Calculated properties

[rev-vdW-DF2] Co₂Si₂Y in I4/mmm, (100) face, slab thickness = 11.5 Å: electron work function = 4.45 eV
[DFT (LDA)] Cu₂NiTe₄Zn in I4̄2m, Ag(Cu), sublattice concentration 1/8 (remark: doubtful: it includes the strain energy of another functional's geometry): energy of substitution = 0.22 eV
[DFT-r2SCAN] MgRuO4 in Pnc2, neutral Mg vacancy, 24-atom cell, from the pure elements: E_f = 6.78 eV
[r2SCAN+SOC] ordered Ga₀.₆Al₀.₄P₀.₆Sb₀.₄ in Imm2, (100) face, slab thickness = 4.0 Å (remark: doubtful: it includes the strain energy of another functional's geometry): specific surface energy = 0.59 J m-2
[DFT-PBEsol] AlAu₃Y₄ in Pmm2, V(Y)⁰ (next to 4 Al and 3 Au), cell size N_atoms = 32: density of states N(E) averaged over approximately E_F ± 0.4 eV = 0.818 states/eV per atom
[r2SCAN+SOC] MoW₈ in I4/mmm (remark: doubtful: it includes the strain energy of another functional's geometry): ΔH_f = 0.00 eV/atom
[DFT-PBEsol] CrN₅Nb₄ in I4/m, (100) face, slab thickness = 10.3 Å (remark: doubtful): density of states N(E) averaged over approximately E_F ± 0.2 eV = 0.451 states/eV per atom
[DFT-PBEsol] Al₃As₃Ga₃PSb₂ in Cm, (010) face, slab thickness = 12.3 Å: EA = 4.23 eV
[DFT (LDA)] GeMn₂ in I4/mmm, (001) face, slab thickness = 12.3 Å: density of states N(E) averaged over approximately E_F ± 0.2 eV = 1.019 states/eV per atom, spin polarization around the Fermi energy = 15.26 %, maximum spin magnetic moment on a single atom = 2.230 μ_B
[vdW-DF3-opt1] Al₄Mg₂Sr₃ in C2/m, (010) face, slab thickness = 9.6 Å: density of states N(E) averaged over approximately E_F ± 0.2 eV = 0.629 states/eV per atom
[optB88-vdW] Pt₄Sb₄Zr₃ in I4̄2m, V(Sb)⁰ (8-fold site), cell size N_atoms = 33 (remark: doubtful): computed largest energy gap near the Fermi level = 0.293 eV
[r2SCAN+rVV10] GeNiV in P2₁/m, (001) face, slab thickness = 13.4 Å: density of states N(E) averaged over approximately E_F ± 0.2 eV = 0.712 states/eV per atom